Simulation summary

Compound  Symmetry  Case  Functional  Remark  Effective mass of electrons [m0]  lab value
SiH4  I-43m  at 1 GPa  r2SCAN+D3(BJ)  -  0.83  -
Sc₃LuLi₄Te₈  C2/m  -  PBEsol  -  0.33  -
ZrBaN₂  P4/nmm  -  r2SCAN  -  0.32  -
In2Ga2GeO8  C2/m  -1% biaxial strain in the (001) plane  PBEsol+D3  -  0.23  -
TiRbPO₅  Pna2₁  -  r2SCAN  doubtful  2.41  -
wurtzite cadmium(II) telluride  -  +4.5% shear, axes [0001] and [11-20]  SCAN+rVV10  -  0.08  unstrained CdTe (F-43m): electron mass 0.11 m_e (298 K)
Cr₂SrKRbO₈  R3m  biaxially strained by +1.5% in the (0001) plane  r2SCAN+rVV10  -  2.94  -
TiLuNO₂  Imma  -  WC  -  0.47  -